Within DFT-r2SCAN, Ca2Ru2O7 (311) in Fd-3m, #227 (remark: may be polar) is found to have a specific surface energy of 1.49 J m-2. melilite-type Y2Be2SiO7 (100) was studied in DFT-r2SCAN, where its specific surface energy equals 1.43 J m-2. Within DFT-r2SCAN, NiPd2 (010) in Immm, #71 is found to have a specific surface energy of 1.77 J m-2. The (121) surface of LiTaNb2N4 in Pnn2 was studied in DFT-r2SCAN, where its specific surface energy equals 2.43 J m-2. Ca7Ni13 (100) in Cmcm, #63 was studied in DFT-r2SCAN, where its specific surface energy equals 0.96 J m-2. Be6C2O3 (11-20) in R-3c, #167 was studied in DFT-r2SCAN (remark: perhaps lowered by a distortion), where its specific surface energy equals 0.01 J m-2. The (100) surface of MgZn7Co16S32 in P-43m (no spin) was studied in DFT-r2SCAN (remark: may be polar), where its specific surface energy equals 1.07 J m-2. Within r2SCAN+U, NiSO4 (111) in Cmcm, #63 is found to have a specific surface energy of 0.71 J m-2. Within r2SCAN+U, Mn4Al2B4O12Te (112) in I-42m, #121 is found to have a specific surface energy of 1.08 J m-2. The (11-23) surface of Nb2Mn3Be in P63/mmc was studied in DFT-r2SCAN, where its specific surface energy equals 2.52 J m-2. The (101) surface of BeB4O6(OH)2 in P21 was studied in DFT-r2SCAN, where its specific surface energy equals 0.73 J m-2. cubic SrCuO3 (100) was studied in DFT-r2SCAN, where its specific surface energy equals 0.54 J m-2. Within r2SCAN+D4, the (112) surface of YSbSe in P4/nmm is found to have a specific surface energy of 0.72 J m-2. ScTiMn4 (01-15) in R3m, #160 was studied in DFT-r2SCAN, where its specific surface energy equals 1.84 J m-2. Sr2Fe3RuSi4 (1-12) in P1, #1 was studied in DFT-r2SCAN, where its specific surface energy equals 1.19 J m-2. Within DFT-r2SCAN, λ-WFe2 (20-21) is found to have a specific surface energy of 2.97 J m-2. FeSe (001) in P4/nmm, #129 was studied in DFT-r2SCAN, where its specific surface energy equals 0.04 J m-2. CdPo (010) in Pnnm, #58 was studied in DFT-r2SCAN, where its specific surface energy equals 0.13 J m-2. Within DFT-r2SCAN, LaNb2O6 (100) in Pnma, #62 is found to have a specific surface energy of 1.17 J m-2. Within DFT-r2SCAN, layered perovskite Cs3Sb2Br9 (10-10) is found to have a specific surface energy of 0.10 J m-2. Within DFT-r2SCAN, Zr3VPd4Pb4 (311) in P-43m, #215 is found to have a specific surface energy of 1.44 J m-2. TiMnSn4 (10-11) in P6_222, #180 was studied in DFT-r2SCAN, where its specific surface energy equals 0.81 J m-2. Within DFT-r2SCAN, Rh2RuO6 (110) in P4_2/mnm, #136 is found to have a specific surface energy of 1.40 J m-2. The (001) surface of RbBaHgSb in P4/nmm was studied in DFT-r2SCAN, where its specific surface energy equals 0.32 J m-2. Fe2CoIr3 (111) in Cmmm, #65 was studied in DFT-r2SCAN, where its specific surface energy equals 2.65 J m-2. Within DFT-r2SCAN, the (10-12) surface of TaFe2 in P63/mmc is found to have a specific surface energy of 3.03 J m-2. κ-Al2O3 (011) was studied in DFT-r2SCAN (remark: may be polar), where its specific surface energy equals 1.56 J m-2. Experimentally, Al2O3 (phase not stated) has a mean surface energy of 0.9 J/m². Within r2SCAN+rVV10, NO2 (1-10) in P-1, #2 is found to have a specific surface energy of 0.21 J m-2. Within DFT-PBEsol, zinc-blende MnN (111) (spin-paired calculation) is found to have a specific surface energy of 1.46 J m-2. VCrAl (10-12) in P-3m1, #164 was studied in DFT-r2SCAN, where its specific surface energy equals 2.20 J m-2. Within DFT-r2SCAN, ZnGe(NH3)2(S4)S2 (001) in I2_12_12_1, #24 is found to have a specific surface energy of 0.19 J m-2. Within DFT-r2SCAN, the (10-10) surface of Ni2Mo3O8 in P63mc is found to have a specific surface energy of 1.85 J m-2.